First-principles data

compound & symmetry & system & functional & remark & result \\
\hline
Sc$_{2}$S$_{3}$ & P-1 & p-type transport & r2SCAN + spin-orbit coupling & - & Seebeck coefficient at 300 K and a carrier concentration of 1e+18 cm⁻³ 502 uV/K; Seebeck coefficient at 300 K and a carrier concentration of 1e+19 cm⁻³ 310 uV/K; Seebeck coefficient at 300 K and a carrier concentration of 1e+20 cm⁻³ 146 uV/K; Seebeck coefficient at 300 K and a carrier concentration of 1e+21 cm⁻³ 43 uV/K \\
SbAsTe3 & C2/m & electrons & HSE06 + spin-orbit coupling & - & Seebeck coefficient at 300 K and a carrier concentration of 1e+18 cm⁻³ -452 uV/K; Seebeck coefficient at 300 K and a carrier concentration of 1e+19 cm⁻³ -258 uV/K; Seebeck coefficient at 300 K and a carrier concentration of 1e+20 cm⁻³ -101 uV/K; Seebeck coefficient at 300 K and a carrier concentration of 1e+21 cm⁻³ -21 uV/K \\
Na2BeF4 & P21/c & holes & r2SCAN + spin-orbit coupling & The holes are so heavy that they may hop rather than move in bands, which the calculation assumes & Seebeck coefficient at 300 K and a carrier concentration of 1e+18 cm⁻³ 859 uV/K; Seebeck coefficient at 300 K and a carrier concentration of 1e+19 cm⁻³ 661 uV/K; Seebeck coefficient at 300 K and a carrier concentration of 1e+20 cm⁻³ 463 uV/K; Seebeck coefficient at 300 K and a carrier concentration of 1e+21 cm⁻³ 266 uV/K \\
BaGa2Te4 & Cccm & electrons & HSE06 + spin-orbit coupling & - & Seebeck coefficient at 300 K and a carrier concentration of 1e+18 cm⁻³ -317 uV/K; Seebeck coefficient at 300 K and a carrier concentration of 1e+19 cm⁻³ -138 uV/K; Seebeck coefficient at 300 K and a carrier concentration of 1e+20 cm⁻³ -37 uV/K \\
davanite (K$_{2}$TiSi$_{6}$O$_{15}$) & - & CB electrons & HSE06 + spin-orbit coupling & The electrons are so heavy that they may hop rather than move in bands, which the calculation assumes & Seebeck coefficient at 300 K and a carrier concentration of 1e+18 cm⁻³ -748 uV/K; Seebeck coefficient at 300 K and a carrier concentration of 1e+19 cm⁻³ -550 uV/K; Seebeck coefficient at 300 K and a carrier concentration of 1e+20 cm⁻³ -351 uV/K; Seebeck coefficient at 300 K and a carrier concentration of 1e+21 cm⁻³ -149 uV/K \\
K$_{2}$NaGaAs$_{2}$ & Ibam & CB electrons & HSE06 + spin-orbit coupling & - & Seebeck coefficient at 300 K and a carrier concentration of 1e+18 cm⁻³ -258 uV/K; Seebeck coefficient at 300 K and a carrier concentration of 1e+19 cm⁻³ -100 uV/K; Seebeck coefficient at 300 K and a carrier concentration of 1e+20 cm⁻³ -86 uV/K; Seebeck coefficient at 300 K and a carrier concentration of 1e+21 cm⁻³ -71 uV/K \\
tetragonal NiZn & - & p-type transport & r2SCAN + spin-orbit coupling & The undoped crystal's own electrons and holes change the coefficient by 10 μV/K or more up to 10²¹ per cm³ at 300 K, up to 10²¹ at 600 K and up to 10²¹ at 900 K, and the second set's often at heavier doping and lower temperature too. Those values, of which some even have their sign reversed, hang on the overlap, and on giving electrons and holes the same relaxation time & Seebeck coefficient at 300 K and a carrier concentration of 1e+18 cm⁻³ -3 uV/K; Seebeck coefficient at 300 K and a carrier concentration of 1e+19 cm⁻³ -3 uV/K; Seebeck coefficient at 300 K and a carrier concentration of 1e+20 cm⁻³ -3 uV/K; Seebeck coefficient at 300 K and a carrier concentration of 1e+21 cm⁻³ -3 uV/K \\
AlSiS & R-3m & p-type transport & HSE06 + spin-orbit coupling & - & Seebeck coefficient at 300 K and a carrier concentration of 1e+18 cm⁻³ 509 uV/K; Seebeck coefficient at 300 K and a carrier concentration of 1e+19 cm⁻³ 314 uV/K; Seebeck coefficient at 300 K and a carrier concentration of 1e+20 cm⁻³ 134 uV/K; Seebeck coefficient at 300 K and a carrier concentration of 1e+21 cm⁻³ 14 uV/K \\
Cu$_{3}$VSeS$_{3}$ & R3m & p-type transport & r2SCAN + spin-orbit coupling & The undoped crystal's own electrons and holes change the coefficient by 10 μV/K or more up to 10¹⁸ per cm³ at 900 K, and the second set's often at heavier doping and lower temperature too. Those values hang on the gap, and on giving electrons and holes the same relaxation time. r2SCAN usually makes a gap too narrow. HSE06 gives these bands a gap of 1.88 eV & Seebeck coefficient at 300 K and a carrier concentration of 1e+18 cm⁻³ 564 uV/K; Seebeck coefficient at 300 K and a carrier concentration of 1e+19 cm⁻³ 368 uV/K; Seebeck coefficient at 300 K and a carrier concentration of 1e+20 cm⁻³ 192 uV/K; Seebeck coefficient at 300 K and a carrier concentration of 1e+21 cm⁻³ 72 uV/K \\
Ca$_{2}$MgAsP & Cmc2$_{1}$ & p-type transport & HSE06 + spin-orbit coupling & - & Seebeck coefficient at 300 K and a carrier concentration of 1e+18 cm⁻³ 519 uV/K; Seebeck coefficient at 300 K and a carrier concentration of 1e+19 cm⁻³ 325 uV/K; Seebeck coefficient at 300 K and a carrier concentration of 1e+20 cm⁻³ 156 uV/K; Seebeck coefficient at 300 K and a carrier concentration of 1e+21 cm⁻³ 58 uV/K \\
CuScZrS$_{4}$ & Imma & CB electrons & r2SCAN + spin-orbit coupling & The undoped crystal's own electrons and holes change the coefficient by 10 μV/K or more up to 10¹⁸ per cm³ at 300 K, up to 10¹⁹ at 600 K and up to 10²⁰ at 900 K, and the second set's often at heavier doping and lower temperature too. Those values hang on the gap, and on giving electrons and holes the same relaxation time. r2SCAN usually makes a gap too narrow. HSE06 gives these bands a gap of 0.74 eV & Seebeck coefficient at 300 K and a carrier concentration of 1e+18 cm⁻³ -132 uV/K; Seebeck coefficient at 300 K and a carrier concentration of 1e+19 cm⁻³ -114 uV/K; Seebeck coefficient at 300 K and a carrier concentration of 1e+20 cm⁻³ -43 uV/K \\
CdAl$_{4}$Sb$_{4}$S & R3m & p-type transport & HSE06 + spin-orbit coupling & - & Seebeck coefficient at 300 K and a carrier concentration of 1e+18 cm⁻³ 364 uV/K; Seebeck coefficient at 300 K and a carrier concentration of 1e+19 cm⁻³ 173 uV/K; Seebeck coefficient at 300 K and a carrier concentration of 1e+20 cm⁻³ 40 uV/K \\
Bi$_{2}$O$_{3}$ & Pbcn & CB electrons & r2SCAN + spin-orbit coupling & - & Seebeck coefficient at 300 K and a carrier concentration of 1e+18 cm⁻³ -443 uV/K; Seebeck coefficient at 300 K and a carrier concentration of 1e+19 cm⁻³ -249 uV/K; Seebeck coefficient at 300 K and a carrier concentration of 1e+20 cm⁻³ -87 uV/K; Seebeck coefficient at 300 K and a carrier concentration of 1e+21 cm⁻³ -20 uV/K \\
Cu$_{2}$CdGeTe$_{2}$S$_{2}$ & C2 & p-type transport & HSE06 + spin-orbit coupling & - & Seebeck coefficient at 300 K and a carrier concentration of 1e+18 cm⁻³ 404 uV/K; Seebeck coefficient at 300 K and a carrier concentration of 1e+19 cm⁻³ 221 uV/K; Seebeck coefficient at 300 K and a carrier concentration of 1e+20 cm⁻³ 109 uV/K; Seebeck coefficient at 300 K and a carrier concentration of 1e+21 cm⁻³ 56 uV/K \\
palmierite-type Ba$_{3}$Nb$_{2}$O$_{8}$ & - & p-type transport & HSE06 + spin-orbit coupling & - & Seebeck coefficient at 300 K and a carrier concentration of 1e+18 cm⁻³ 789 uV/K; Seebeck coefficient at 300 K and a carrier concentration of 1e+19 cm⁻³ 590 uV/K; Seebeck coefficient at 300 K and a carrier concentration of 1e+20 cm⁻³ 392 uV/K; Seebeck coefficient at 300 K and a carrier concentration of 1e+21 cm⁻³ 194 uV/K \\
YWN$_{3}$ & C2/c & CB electrons & HSE06 + spin-orbit coupling & - & Seebeck coefficient at 300 K and a carrier concentration of 1e+18 cm⁻³ -674 uV/K; Seebeck coefficient at 300 K and a carrier concentration of 1e+19 cm⁻³ -476 uV/K; Seebeck coefficient at 300 K and a carrier concentration of 1e+20 cm⁻³ -280 uV/K; Seebeck coefficient at 300 K and a carrier concentration of 1e+21 cm⁻³ -97 uV/K \\